Si_C near the 4H-SiC(11-20)/SiO2 interface, 6.8 Å into the 4H-SiC from interface 1, at a site bonded to 4 Si
functional: HISS
remark: one site in one model; the same calculation in HSE06 missed its lab check
effective correlation energy U (charge +1): 0.54 eV